Computed values

1. LuMn₂Ge₂(100) slab (#139), slab thickness = 5.8 Å: r2SCAN net moment 1.44 μB/atom
2. TiMnCoGe (#216), neutral Co antisite on the Ge site, calculated in a cell of 32 atoms: PBEsol (remark: doubtful: the moment doesn't fit the electron count, so bands are partly filled on this k-mesh) net spin moment of the cell 4.781 μB, largest spin moment on one atom 1.809 μB
3. B2 YIn (#221), Hf substitutional on Y, 1 of 16 replaced: PBEsol density of states within about 0.4 eV of the Fermi level 0.616 states/eV per atom
4. ordered Cs₀.₅Rb₀.₅LiCdTe₂ (#21): DD-RSH-CAM calculated band gap 2.83 eV
5. Sr2MoAlO6 (Fm-3m), Nb substituting for Mo, 1 in 4: PBEsol density of states within about 0.4 eV of the Fermi level 0.314 states/eV per atom, spin polarisation near the Fermi level 50.26 %, net spin moment of the cell 2.761 μB, largest spin moment on one atom 0.518 μB
6. Pd₈Au₂Te(110) slab (#12), slab thickness = 7.8 Å: HSE06 calculated band gap 0.00 eV
7. AgS₂ (#69), 2D slab, 2-layer-thick film: r2SCAN+D3(BJ) mean distance to the nearest neighbour 2.200 Å, height between the outermost atoms 9.948 Å, mean spacing of the layers 6.495 Å
8. CaYIr4 (F-43m), neutral B interstitial, 24-atom cell: OFR2 density of states within about 0.4 eV of the Fermi level 0.702 states/eV per atom
9. TiSnPt₂S₈ (#10), Rh substitutional on Pt (site 1 of 2), 1 of 4 replaced: HSE06 (remark: doubtful: it includes the strain energy of another functional's geometry) substitution energy 0.51 eV
10. TiNb₂Mo(110) slab (#225), slab thickness = 11.3 Å: optB88-vdW (remark: doubtful) density of states within about 0.2 eV of the Fermi level 1.461 states/eV per atom
11. TiAgF₆ (#2), neutral interstitial O, calculated in a cell of 32 atoms: HSE06 calculated gap between filled and empty levels 2.286 eV, net spin moment of the cell 4 μB, largest spin moment on one atom 0.701 μB
12. Hg2NBr (P63/mmc), Cl substituting for Br (11-fold site), 1 in 8: HSE06 (remark: doubtful: two programs disagree under PBEsol) calculated widest gap near the Fermi level 2.096 eV, calculated gap between filled and empty levels 2.096 eV
13. ordered WSe₀.₅Te₁.₅ (#11): vdW-DF2 energy of formation 0.04 eV/atom
14. LiYS₂(001) slab (#141), slab thickness = 11.0 Å: WC (remark: doubtful: it includes the strain energy of another functional's geometry) surface energy 0.61 J/m2
15. Zn2GaNO2 (Cmc21): r2SCAN energy of formation -1.32 eV/atom
16. MgLa₁₄Bi (#123), neutral La vacancy (site 5 of 5), calculated in a cell of 32 atoms: r2SCAN density of states within about 0.4 eV of the Fermi level 1.325 states/eV per atom
17. Ba₂GaAsO (#2), neutral As vacancy, calculated in a cell of 30 atoms: PBEsol (remark: doubtful: the moment doesn't fit the electron count, so bands are partly filled on this k-mesh) net spin moment of the cell 0.660 μB, largest spin moment on one atom 0.013 μB
18. TaVO₅ (#129), Sn substitutional on vanadium, 1 of 4 replaced: LAK (remark: doubtful: it includes the strain energy of another functional's geometry) substitution energy 5.88 eV
19. WSTe (#44), 2D slab, 2-layer-thick film: optB88-vdW electron affinity 3.82 eV
20. Ge₄Si₅C₃ (#156), Sb substitutional on Ge (site 1 of 4), 1 of 12 replaced: GFN1-xTB (tight binding) density of states within about 0.4 eV of the Fermi level 0.141 states/eV per atom
21. YHf₁₁In₁₆ (#65): MS-PBEl density of states within about 0.4 eV of the Fermi level 0.641 states/eV per atom
22. ordered Zr₀.₇₅Ti₀.₂₅Rh (#123): PET-OMAD-S (machine-learned potential) volume 16.4 Å³/atom
23. Ge2Bi2Se5 (Cm), (010) surface, 8.6 Å film: PBEsol surface energy 0.27 J/m2
24. Ta₄SiSe₈ (#216), Sb substitutional on Si, 1 of 4 replaced: r2SCAN+SOC (remark: doubtful: it includes the strain energy of another functional's geometry) substitution energy -0.03 eV
25. ordered AgAlS₁.₅Te₀.₅ (#5): PBEsol shear modulus (Hill average) 18.84 GPa, Young's modulus (Hill average) 51.51 GPa, Poisson's ratio (Hill average) 0.367
26. Sn2OF5 (C2/m), Se substituting for O, 1 in 4: SOGGA (remark: doubtful: it includes the strain energy of another functional's geometry) substitution energy 3.40 eV
27. AgAuAl₂O₄ (#12): r2SCAN hole mass (harmonic mean over directions) 0.497 m_e, energy of mixing from AgAlO2 and AuAlO2 in the P63/mmc structure -17.48 meV/atom
28. CuPtNi₂Al₄ (#12): PBEsol volume 12.7 Å³/atom
29. TaRuCoAl (#216), Si substitutional on Al, 1 of 8 replaced: r2SCAN+rVV10 substitution energy 0.31 eV
30. WRu₂Ni₂ (#42): HSE06 calculated band gap 0.00 eV
31. WMoS2Se2 (P3m1), Sb substituting for Se (next to 3 Mo), 1 in 8: DD-r2SCANH calculated gap between filled and empty levels 0.000 eV
32. chalcopyrite ZnSiP₂: r2SCAN shear modulus (Hill average) 59.92 GPa, Young's modulus (Hill average) 148.2 GPa, elastic constant C11 149.4 GPa, elastic constant C12 62.31 GPa, elastic constant C13 67.90 GPa, elastic constant C33 148.1 GPa